First-principles data

We ran r²SCAN+rVV10 on TiO2:Y,P (rutile, 1 Y_Ti + 1 P_Ti in 16 f.u.) (lowest-energy config. found, stress σ = 0, s.g. P1) (remark: not checked against measurements; the rutile cell can't hold a distortion that may lower it) and found that its maximum O displacement from the ideal position is 0.78 Å.